* orthorhombic Cd2Re5MnGe4 (Cmmm): PBEsol (remark: not the ground state) density of states within about 0.4 eV of the Fermi level 0.636 states/eV per atom, spin polarisation near the Fermi level -10.02 %, shear modulus (Hill average) 86.30 GPa, Young's modulus (Hill average) 221.7 GPa, highest zone-centre vibration of the computed cell 288.9 cm⁻¹, largest spin moment on one atom 2.786 μB
* orthorhombic RhNb (Pmma), substitutional Cd impurity at the Rh site (site 1 of 2), 1 in 12: v2-sregTM density of states within about 0.4 eV of the Fermi level 0.872 states/eV per atom